| crystal | symmetry | system | functional | remark | result |
|---|---|---|---|---|---|
| luzonite-type In$_{0.25}$Ga$_{0.75}$As | - | biaxial ε$_{∥}$ = +2.4%, (001) plane | HSE06+D3(BJ)-ATM | doubtful: it includes the strain energy of another functional's geometry | strain energy E$_{s}$ 15.71 meV atom⁻¹ |
| ordered Sn$_{0.25}$Si$_{0.75}$O$_{2}$ | C2/m | +1% uniaxial deformation along [010] | PET-OMat-S (machine-learned potential) | - | strain energy E$_{s}$ 1.232 meV atom⁻¹; uniaxial normal stress (compression negative) 4.409 GPa |
| As2 Ga2 In1 Sb1 | P3m1 | biaxial ε$_{∥}$ = +3%, (0001) plane | GGA-PBEsol | - | strain energy E$_{s}$ 16.55 meV atom⁻¹; mean in-plane stress σ$_{∥}$ (positive = tensile) 3.293 GPa |
| 1T-hafnium disulphide | - | +1.6% (0001) biaxial strain, out-of-plane dimension fixed | PBE+D3(BJ) | - | strain energy E$_{s}$ 5.511 meV atom⁻¹; mean in-plane stress σ$_{∥}$ (positive = tensile) 2.609 GPa |
| Co3Cu3Sn2 | Pmm2 | -2.25% uniaxial strain along [010], other dimensions held | MACE-MPA-0 (machine-learned potential) | - | strain energy E$_{s}$ 4.344 meV atom⁻¹; uniaxial normal stress (compression negative) -4.772 GPa |
| Na2 O12 Sr1 V4 | P4/nbm | -3% uniaxial deformation along [110] | GGA-PBEsol | - | strain energy E$_{s}$ 2.534 meV atom⁻¹; uniaxial normal stress (compression negative) -1.776 GPa |
| Li2SnN2 | P-3m1 | +3.38% shear strain between [0001] and [1-100] | r2SCAN+rVV10 | - | strain energy E$_{s}$ 3.461 meV atom⁻¹; shear stress σ$_{s}$ 3.287 GPa |
| Mg5 O7 Zn2 | R$\bar{3}$m | +4.5% uniaxial deformation along [11$\bar{2}$0] | rigid-ion Morse (force field) | - | strain energy E$_{s}$ 14.04 meV atom⁻¹; uniaxial normal stress (compression negative) 10.28 GPa |
| MgCd3Hg3Te7 | R3m | +2% biaxial strain in the (0001) plane | PET-OMat-S (machine-learned potential) | - | strain energy E$_{s}$ 5.878 meV atom⁻¹; mean in-plane stress σ$_{∥}$ (positive = tensile) 1.280 GPa |
| ordered Ga$_{2.5}$Al$_{0.5}$NP$_{2}$ | Cm | -1% uniaxial deformation along [010] | GGA-PBEsol | - | strain energy E$_{s}$ 0.855 meV atom⁻¹; uniaxial normal stress (compression negative) -1.609 GPa |
| Hf1 S1 Se1 | P3m1 | -4.5% uniaxial deformation along [0001] | MACE-MPA-0+D3(BJ) (machine-learned potential) | - | strain energy E$_{s}$ 8.147 meV atom⁻¹; uniaxial normal stress (compression negative) -2.781 GPa |
| C4 Ru1 Sc3 | Immm | biaxial ε$_{∥}$ = -1%, (001) plane | PET-MAD-S 1.6 (machine-learned potential) | - | strain energy E$_{s}$ 2.507 meV atom⁻¹; mean in-plane stress σ$_{∥}$ (positive = tensile) -3.561 GPa |